{"formula": "Sr4Pd8As4BiSbP2", "sg": "No. 107", "xc": "MS2", "remark": "doubtful: it includes the strain energy of another functional's geometry", "mixing energy relative to Sr2Pd4As2SbP and Sr2Pd4As2BiP in the P4mm structure [meV per atom]": 0.694}